ordered Ga₀.₈₇₅Al₀.₁₂₅As (space group F-43m), Ni substitutional on Ga (NiGa), an ordered alloy, on the 4a site with 4 As neighbours at a mean 2.46 Å by HSE06 hybrid DFT (remark: this method missed its lab check on levels) → zero-phonon line for electron capture in charge state 0 1.21 eV
zinc orthostannate (Zn₂SnO₄) (space group P4₁22), B substitutional on Sn (BSn) by r²SCAN with HSE06 band edges + a polaron self-interaction correction (remark: this method missed its lab check on levels) → zero-phonon line for electron capture in charge state 0 1.82 eV, relaxation energy for electron capture in charge state 0 0.85 eV, average vibrational quantum for electron capture by a centre of charge 0 52 meV, Huang–Rhys factor S (lower bound, electron capture, q = 0) 16.4, classical energy barrier to non-radiative electron capture by the defect in charge state 0 0.27 eV, 300 K emission peak width (FWHM) for capture of a CBM electron by the 0 charge state 0.57 eV
zirconium orthosilicate (ZrSiO₄) (space group I4₁/amd), vanadium substitutional on Zr by HSE06 hybrid DFT (remark: this method missed its lab check on levels) → zero-phonon line for electron capture in charge state 0 4.05 eV, relaxation energy for electron capture in charge state 0 1.35 eV, average vibrational quantum for electron capture by a centre of charge 0 69 meV, Huang–Rhys factor S (lower bound, electron capture, q = 0) 19.7, classical energy barrier to non-radiative electron capture by the defect in charge state 0 1.35 eV, luminescence peak if a centre of charge 0 captures an electron radiatively 2.70 eV
ordered Ga₀.₁₂₅Al₀.₈₇₅N (space group Cm), Ce substitutional on Ga (CeGa), an ordered alloy by HSE06 hybrid DFT (remark: not checked against measurements) → zero-phonon line for electron capture in charge state +1 2.71 eV, relaxation energy for electron capture in charge state +1 0.74 eV, average vibrational quantum for electron capture by a centre of charge +1 92 meV, Huang–Rhys factor S (lower bound, electron capture, q = +1) 8.0, classical energy barrier to non-radiative electron capture by the defect in charge state +1 1.32 eV, luminescence peak if a centre of charge +1 captures an electron radiatively 1.97 eV